Computed values

When Ca2Pt4GeSb3 (P-4m2) is calculated with r2SCAN meta-GGA, the average Bader volume of Ca is 14.7 Å^3, the average Bader volume of Pt is 25.5 Å^3, the average Bader volume of Ge is 18.3 Å^3 and the average Bader volume of Sb is 22.4 Å^3.
We ran r2SCAN meta-GGA on Ca2Mg3Ga2 (No. 12) and found that its zz component of the Ca electric-field-gradient tensor in its principal axis system is 1.21 ×10²¹ V/m², its asymmetry parameter η of the Ca EFG tensor is 0.95, its Ca quadrupolar coupling constant C_Q (absolute value) is 1.19 MHz, its highest-frequency Ca NQR line is 0.230 MHz, its zz component of the Ga electric-field-gradient tensor in its principal axis system is 4.04 ×10²¹ V/m² and its asymmetry parameter η of the Ga EFG tensor is 0.66.
We ran r2SCAN meta-GGA on AgPtIrO6 (No. 163) and found that its per-atom electron population of the occupied Ag(4d) states is 9.5, its DOS-weighted average of E − E_F over occupied Ag 4d states is -2.78 eV, its per-atom electron population of the occupied Pt(5d) states is 7.5, its DOS-weighted average of E − E_F over occupied Pt 5d states is -4.49 eV, its per-atom electron population of the occupied Ir(5d) states is 6.2 and its DOS-weighted average of E − E_F over occupied Ir 5d states is -4.89 eV.
When YIn (No. 63) is calculated with r2SCAN meta-GGA, the net magnetization is 0.10 μB/atom.
We ran r2SCAN meta-GGA on lithium gadolinium tungstate (LiGdW2O8) (No. 13) and found that its zz component of the Li electric-field-gradient tensor in its principal axis system is 0.124 ×10²¹ V/m², its asymmetry parameter η of the Li EFG tensor is 0.79, its Li quadrupolar coupling constant C_Q (absolute value) is 0.120 MHz, its highest-frequency Li NQR line is 0.066 MHz, its zz component of the Gd electric-field-gradient tensor in its principal axis system is 14.0 ×10²¹ V/m² and its asymmetry parameter η of the Gd EFG tensor is 0.87.
We ran r2SCAN meta-GGA on the 99Ru Mössbauer parameters of YRuIn3 (No. 221) and found that its Ru isomer shift relative to Ru metal is -0.63 mm/s, its nuclear quadrupole coupling constant of ruthenium is 0.16 mm/s, its zz component of the Ru electric-field-gradient tensor in its principal axis system is 2.09 ×10²¹ V/m² and its asymmetry parameter η of the Ru EFG tensor is 0.00.
We ran r2SCAN meta-GGA on SrY2Ag3 (No. 123) and found that its first-neighbor distance r(Y–Ag) is 3.06 angstrom and its first-neighbor distance r(Sr–Ag) is 3.43 angstrom.
We ran r2SCAN meta-GGA on La5Co2Zn (No. 140) and found that its maximum spin moment within an atomic sphere is 1.19 μB and its energy change from the most favourable altermagnetic order to the most favourable competing order is -26 meV per magnetic atom.